* Cl2 P1 Sc2 (P-3m1): PBEsol ρ_ph(300 K) along the most conductive axis 16.96 μΩ cm, maximum-to-minimum directional resistivity ratio 137.56, electron-phonon resistivity at 77 K in the Ziman approximation 2.74 μΩ cm, temperature coefficient of the phonon-limited resistivity at 300 K 0.39 % per K, Drude relaxation time at 300 K 16.9 fs, PBEsol plasma energy 3.37 eV
* Ca5N (P-3m1): PBEsol ρ_ph(300 K) along the most conductive axis 13.35 μΩ cm, maximum-to-minimum directional resistivity ratio 3.75, resistivity of a square wire of width 8 nm at 300 K 29.3 μΩ cm
* Hf1 N2 Zr1 (P6_3/mmc): PBEsol ρ_ph(300 K) along the most conductive axis 13.56 μΩ cm, maximum-to-minimum directional resistivity ratio 2.62, electron-phonon resistivity at 77 K in the Ziman approximation 1.86 μΩ cm, temperature coefficient of the phonon-limited resistivity at 300 K 0.46 % per K, Drude relaxation time at 300 K 38.6 fs, PBEsol plasma energy 2.34 eV
* As1 Fe6 Ga1 (P-6m2): PBEsol ρ_ph(300 K) along the most conductive axis 17.02 μΩ cm, mean spin polarization of the phonon-limited electrical conductivity 57 %, magnitude of the mean phonon-limited current spin polarization 57 %, largest phonon-limited transport spin polarisation along any direction 68 %
* Li1 Ni2 P2 (I4/mmm): r²SCAN ρ_ph(300 K) along the most conductive axis 18.59 μΩ cm, maximum-to-minimum directional resistivity ratio 1.20, r2SCAN electron-phonon resistivity at 77 K in the Ziman approximation 2.74 μΩ cm, r2SCAN relative temperature coefficient of the electron-phonon resistivity, d(ln ρ)/dT, at 300 K 0.39 % per K, Drude relaxation time at 300 K (r2SCAN) 11.4 fs, plasma energy ħω_p (r2SCAN) 4.52 eV
* Au1 K1 Zn2 (R-3m): PBEsol ρ_ph(300 K) along the most conductive axis 10.78 μΩ cm, maximum-to-minimum directional resistivity ratio 10.42, electron-phonon resistivity at 77 K in the Ziman approximation 3.49 μΩ cm, temperature coefficient of the phonon-limited resistivity at 300 K 0.34 % per K, Drude relaxation time at 300 K 9.8 fs, PBEsol plasma energy 5.68 eV
* Ge1 Hf2 Se1 Te1 (R3m): r²SCAN ρ_ph(300 K) along the most conductive axis 20.05 μΩ cm, maximum-to-minimum directional resistivity ratio 5.69, r2SCAN electron-phonon resistivity at 77 K in the Ziman approximation 4.53 μΩ cm, r2SCAN relative temperature coefficient of the electron-phonon resistivity, d(ln ρ)/dT, at 300 K 0.359 % per K, Drude relaxation time at 300 K (r2SCAN) 15.9 fs, plasma energy ħω_p (r2SCAN) 3.34 eV
* MgIr4GaAl2 (P4/mmm): PBEsol ρ_ph(300 K) along the most conductive axis 1.97 μΩ cm, maximum-to-minimum directional resistivity ratio 1.08, electron-phonon resistivity at 77 K in the Ziman approximation 0.31 μΩ cm, temperature coefficient of the phonon-limited resistivity at 300 K 0.38 % per K, Drude relaxation time at 300 K 76.5 fs, PBEsol plasma energy 5.57 eV
* Au1 N1 Ta2 (P-6m2): PBEsol ρ_ph(300 K) along the most conductive axis 25.04 μΩ cm, maximum-to-minimum directional resistivity ratio 1.19, resistivity of a square wire of width 8 nm at 300 K 48.4 μΩ cm
* Pd2 Zn1 (I4/mmm): PBEsol ρ_ph(300 K) along the most conductive axis 2.56 μΩ cm, maximum-to-minimum directional resistivity ratio 1.25, electron-phonon resistivity at 77 K in the Ziman approximation 0.46 μΩ cm, temperature coefficient of the phonon-limited resistivity at 300 K 0.357 % per K, Drude relaxation time at 300 K 40.6 fs, PBEsol plasma energy 6.64 eV
* Re1 Si1 Zr1 (P-62m): PBEsol ρ_ph(300 K) along the most conductive axis 25.75 μΩ cm, maximum-to-minimum directional resistivity ratio 2.47, electron-phonon resistivity at 77 K in the Ziman approximation 4.69 μΩ cm, temperature coefficient of the phonon-limited resistivity at 300 K 0.393 % per K, Drude relaxation time at 300 K 23.4 fs, PBEsol plasma energy 2.22 eV
* La1 Li1 Sb2 (P4/nmm): PBEsol ρ_ph(300 K) along the most conductive axis 20.56 μΩ cm, maximum-to-minimum directional resistivity ratio 16.05, resistivity of a square wire of width 8 nm at 300 K 43.2 μΩ cm
* TiRuP (P-62m): PBEsol ρ_ph(300 K) along the most conductive axis 106.50 μΩ cm, maximum-to-minimum directional resistivity ratio 4.04, electron-phonon resistivity at 77 K in the Ziman approximation 35.52 μΩ cm, temperature coefficient of the phonon-limited resistivity at 300 K 0.36 % per K, Drude relaxation time at 300 K 3.0 fs, PBEsol plasma energy 2.79 eV
* Ca1 Ni1 Si2 Zn1 (I-4m2): PBEsol ρ_ph(300 K) along the most conductive axis 9.90 μΩ cm, maximum-to-minimum directional resistivity ratio 1.24, electron-phonon resistivity at 77 K in the Ziman approximation 1.45 μΩ cm, temperature coefficient of the phonon-limited resistivity at 300 K 0.39 % per K, Drude relaxation time at 300 K 17.9 fs, PBEsol plasma energy 4.91 eV
* C2 Mo1 N1 Sc2 (P6_3/mmc): PBEsol ρ_ph(300 K) along the most conductive axis 111.13 μΩ cm, maximum-to-minimum directional resistivity ratio 2.13, electron-phonon resistivity at 77 K in the Ziman approximation 18.16 μΩ cm, temperature coefficient of the phonon-limited resistivity at 300 K 0.41 % per K, Drude relaxation time at 300 K 2.7 fs, PBEsol plasma energy 3.64 eV
* H2 Li1 Ni1 (P4/mmm): r²SCAN ρ_ph(300 K) along the most conductive axis 4.43 μΩ cm, maximum-to-minimum directional resistivity ratio 3.50, r2SCAN electron-phonon resistivity at 77 K in the Ziman approximation 0.22 μΩ cm, r2SCAN relative temperature coefficient of the electron-phonon resistivity, d(ln ρ)/dT, at 300 K 0.556 % per K, Drude relaxation time at 300 K (r2SCAN) 24.5 fs, plasma energy ħω_p (r2SCAN) 5.86 eV
* Au4 Na1 Zn2 (I4/mmm): PBEsol ρ_ph(300 K) along the most conductive axis 5.97 μΩ cm, maximum-to-minimum directional resistivity ratio 1.37, electron-phonon resistivity at 77 K in the Ziman approximation 1.51 μΩ cm, temperature coefficient of the phonon-limited resistivity at 300 K 0.34 % per K, Drude relaxation time at 300 K 18.5 fs, PBEsol plasma energy 6.02 eV
* 1T-NiTe2 (P-3m1): PBEsol ρ_ph(300 K) along the most conductive axis 17.97 μΩ cm, maximum-to-minimum directional resistivity ratio 1.07, electron-phonon resistivity at 77 K in the Ziman approximation 3.55 μΩ cm, temperature coefficient of the phonon-limited resistivity at 300 K 0.35 % per K, Drude relaxation time at 300 K 9.2 fs, PBEsol plasma energy 5.38 eV
* Mg1 P2 Ru2 (I4/mmm): PBEsol ρ_ph(300 K) along the most conductive axis 22.17 μΩ cm, maximum-to-minimum directional resistivity ratio 1.23, electron-phonon resistivity at 77 K in the Ziman approximation 3.11 μΩ cm, temperature coefficient of the phonon-limited resistivity at 300 K 0.39 % per K, Drude relaxation time at 300 K 11.7 fs, PBEsol plasma energy 4.06 eV
* PtPb (P63/mmc): PBEsol ρ_ph(300 K) along the most conductive axis 12.85 μΩ cm, maximum-to-minimum directional resistivity ratio 2.11, electron-phonon resistivity at 77 K in the Ziman approximation 3.51 μΩ cm, temperature coefficient of the phonon-limited resistivity at 300 K 0.34 % per K, Drude relaxation time at 300 K 6.9 fs, PBEsol plasma energy 6.75 eV
* Al1 Au1 Li2 (F-43m): PBEsol ρ_ph(300 K) along the most conductive axis 6.61 μΩ cm, maximum-to-minimum directional resistivity ratio 1.00, electron-phonon resistivity at 77 K in the Ziman approximation 0.92 μΩ cm, temperature coefficient of the phonon-limited resistivity at 300 K 0.39 % per K, Drude relaxation time at 300 K 12.4 fs, PBEsol plasma energy 7.74 eV
* Ba2 Ir1 N2 Pt1 (Pmmm): PBEsol ρ_ph(300 K) along the most conductive axis 3.40 μΩ cm, maximum-to-minimum directional resistivity ratio 12.52, electron-phonon resistivity at 77 K in the Ziman approximation 0.75 μΩ cm, temperature coefficient of the phonon-limited resistivity at 300 K 0.437 % per K, Drude relaxation time at 300 K 45.1 fs, PBEsol plasma energy 4.66 eV
* Mg2 Pd1 (I4/mmm): r²SCAN ρ_ph(300 K) along the most conductive axis 4.87 μΩ cm, maximum-to-minimum directional resistivity ratio 1.15, r2SCAN electron-phonon resistivity at 77 K in the Ziman approximation 0.91 μΩ cm, r2SCAN relative temperature coefficient of the electron-phonon resistivity, d(ln ρ)/dT, at 300 K 0.359 % per K, Drude relaxation time at 300 K (r2SCAN) 18.4 fs, plasma energy ħω_p (r2SCAN) 7.23 eV
* N4 Ti1 Zr3 (Pm-3m): PBEsol ρ_ph(300 K) along the most conductive axis 16.91 μΩ cm, maximum-to-minimum directional resistivity ratio 1.00, resistivity of a square wire of width 8 nm at 300 K 22.4 μΩ cm
* Cs1 H1 Sb2 Ti2 (P4/mmm): PBEsol ρ_ph(300 K) along the most conductive axis 18.36 μΩ cm, maximum-to-minimum directional resistivity ratio 27.99, electron-phonon resistivity at 77 K in the Ziman approximation 4.27 μΩ cm, temperature coefficient of the phonon-limited resistivity at 300 K 0.37 % per K, Drude relaxation time at 300 K 13.7 fs, PBEsol plasma energy 3.63 eV
* MgPt2Zn (I4/mmm): PBEsol ρ_ph(300 K) along the most conductive axis 2.55 μΩ cm, maximum-to-minimum directional resistivity ratio 1.58, electron-phonon resistivity at 77 K in the Ziman approximation 0.63 μΩ cm, temperature coefficient of the phonon-limited resistivity at 300 K 0.35 % per K, Drude relaxation time at 300 K 28.2 fs, PBEsol plasma energy 7.18 eV
* Zr2MoRu (Fm-3m): PBEsol ρ_ph(300 K) along the most conductive axis 11.31 μΩ cm, maximum-to-minimum directional resistivity ratio 1.00, electron-phonon resistivity at 77 K in the Ziman approximation 1.64 μΩ cm, temperature coefficient of the phonon-limited resistivity at 300 K 0.36 % per K, Drude relaxation time at 300 K 9.1 fs, PBEsol plasma energy 6.91 eV
* B6 Mg2 Ti1 (P6/mmm): PBEsol ρ_ph(300 K) along the most conductive axis 7.89 μΩ cm, maximum-to-minimum directional resistivity ratio 1.64, electron-phonon resistivity at 77 K in the Ziman approximation 0.17 μΩ cm, temperature coefficient of the phonon-limited resistivity at 300 K 0.612 % per K, Drude relaxation time at 300 K 21.0 fs, PBEsol plasma energy 5.07 eV
* Sb2 Th1 (P4/nmm): PBEsol ρ_ph(300 K) along the most conductive axis 15.13 μΩ cm, maximum-to-minimum directional resistivity ratio 2.27, resistivity of a square wire of width 8 nm at 300 K 37.2 μΩ cm
* L11 PtAg (R-3m): PBEsol ρ_ph(300 K) along the most conductive axis 3.70 μΩ cm, maximum-to-minimum directional resistivity ratio 1.00, electron-phonon resistivity at 77 K in the Ziman approximation 0.67 μΩ cm, temperature coefficient of the phonon-limited resistivity at 300 K 0.35 % per K, Drude relaxation time at 300 K 27.2 fs, PBEsol plasma energy 6.98 eV
* Ag1 Al2 Ir3 Zn2 (P4/mmm): PBEsol ρ_ph(300 K) along the most conductive axis 5.77 μΩ cm, maximum-to-minimum directional resistivity ratio 1.25, electron-phonon resistivity at 77 K in the Ziman approximation 1.06 μΩ cm, temperature coefficient of the phonon-limited resistivity at 300 K 0.36 % per K, Drude relaxation time at 300 K 25.7 fs, PBEsol plasma energy 5.55 eV
* Ca1 Hg2 (P6/mmm): PBEsol ρ_ph(300 K) along the most conductive axis 18.57 μΩ cm, maximum-to-minimum directional resistivity ratio 1.81, resistivity of a square wire of width 8 nm at 300 K 27.8 μΩ cm